Simulation summary

Crystal & Symmetry & System & Functional & Result \\
\hline
ZnO & P6$_3$mc & wurtzite phase, under pure shear stress on the (0001) plane in the [1$\bar{1}$00] direction & r²SCAN & shortest Zn–O bond length at peak stress among bonds present in the unstrained crystal 1.96 Å; d$_{max}$(Zn–O) at peak stress over pairs that are neighbors at zero strain 2.04 Å \\
gaseous [Zn(OH)2]2 & - & - & PBE0-D3(BJ) & r$_{min}$(Zn–O), centre to ligand 1.785 Å; longest Zn–O coordination distance at the Zn center 1.934 Å; IAO charge on the central Zn 1.48 e; atoms-in-molecules (AIM) charge of the central Zn atom 1.30 e; M···M distance (M = central atom) 2.942 Å \\
gaseous Zn(OH)(dmap)⁺ & - & doublet, rearranged, cation of: (1-dimethylamino-2-propoxo)(hydroxo)zinc & ωB97X-D3(BJ) & shortest Zn–O distance 1.752 Å; r(Zn-N) 4.562 Å \\
gaseous Zn(acac)2(OMe2) & - & acac: acetylacetonato & PBE0-D3(BJ) & r$_{min}$(Zn–O), centre to ligand 1.944 Å; longest Zn–O coordination distance at the Zn center 2.519 Å; IAO charge on the central Zn 1.53 e; atoms-in-molecules (AIM) charge of the central Zn atom 1.40 e \\
gaseous Zn(acac)2(NMe3) & - & acac: acetylacetonato & PBE0-D3(BJ) & r$_{min}$(Zn–O), centre to ligand 2.011 Å; longest Zn–O coordination distance at the Zn center 2.026 Å; coordination bond length Zn-N, central atom to ligand 2.146 Å; IAO charge on the central Zn 1.52 e; atoms-in-molecules (AIM) charge of the central Zn atom 1.38 e \\
gaseous Zn(OH)2⁻ & - & doublet, anion of: dihydroxozinc & ωB97X-D3(BJ) & shortest center-to-ligand Zn-O distance 1.902 Å; longest Zn(center)–O(ligand) distance 1.910 Å; O–Zn–O angle 120 ° \\
gaseous Zn(O2CH) & - & name: (formato)zinc & ωB97X-D3(BJ) & shortest center-to-ligand Zn-O distance 2.096 Å; longest Zn(center)–O(ligand) distance 2.104 Å; O–Zn–O angle 63 ° \\